DFT results

Within r2SCAN with HSE06 band edges, interstitial Au in diamond cubic Si (Fd-3m) (remark: a lower state may be missing) is found to have a most positive stable charge state of 1 e and a q_min (lowest stable charge state) of 0.00 e.